[unimolecular rate theory on PBE0-D3(BJ)] gaseous POF3, 10 Pa in 100 Pa of N2 (remark: the same calculation in ωB97M-V missed its lab check on main-group rates; the fastest channel needs a change of spin, so may be far slower): log10 of an upper bound on the total one-step unimolecular decomposition rate in s⁻¹ (100 °C) = -57.7, log10 of an upper bound on the total one-step unimolecular decomposition rate in s⁻¹ (200 °C) = -42.2, log10 of an upper bound on the total one-step unimolecular decomposition rate in s⁻¹ (300 °C) = -32.2, log10 of an upper bound on the total one-step unimolecular decomposition rate in s⁻¹ (400 °C) = -25.3
[unimolecular rate theory on ωB97M-V//PBE0-D3(BJ)] gaseous Hhfac, 10 Pa in 100 Pa of N2, Hhfac: hexafluoroacetylacetone (enol), hfac: hexafluoroacetylacetonate (remark: this method missed its lab check on main-group rates; faster routes may be missing): log10 of an upper bound on the total one-step unimolecular decomposition rate in s⁻¹ (100 °C) = -31.6, log10 of an upper bound on the total one-step unimolecular decomposition rate in s⁻¹ (200 °C) = -20.5, log10 of an upper bound on the total one-step unimolecular decomposition rate in s⁻¹ (300 °C) = -13.2, log10 of an upper bound on the total one-step unimolecular decomposition rate in s⁻¹ (400 °C) = -8.1, temperature at which an upper bound on the total one-step unimolecular decomposition rate reaches 0.01 s⁻¹ = 575 °C
[unimolecular rate theory on ωB97M(2)//PBE0-D3(BJ)] gaseous AlF2I, 10 Pa in 100 Pa of N2 (remark: the same calculation in ωB97M-V missed its lab check on main-group rates): log10 of an upper bound on the total one-step unimolecular decomposition rate in s⁻¹ (100 °C) = -32.8, log10 of an upper bound on the total one-step unimolecular decomposition rate in s⁻¹ (200 °C) = -23.3, log10 of an upper bound on the total one-step unimolecular decomposition rate in s⁻¹ (300 °C) = -17.2, log10 of an upper bound on the total one-step unimolecular decomposition rate in s⁻¹ (400 °C) = -13.0
[unimolecular rate theory on CCSD(T)//PBE0-D3(BJ)] gaseous Mo(C6H6)(CO)3, 10 Pa in 100 Pa of N2 (remark: the same calculation in ωB97M-V missed its lab check on main-group rates): log10 of an upper bound on the total one-step unimolecular decomposition rate in s⁻¹ (100 °C) = -10.9, log10 of an upper bound on the total one-step unimolecular decomposition rate in s⁻¹ (200 °C) = -4.7, log10 of an upper bound on the total one-step unimolecular decomposition rate in s⁻¹ (300 °C) = -0.7, log10 of an upper bound on the total one-step unimolecular decomposition rate in s⁻¹ (400 °C) = 2.1, temperature at which an upper bound on the total one-step unimolecular decomposition rate reaches 0.01 s⁻¹ = 265 °C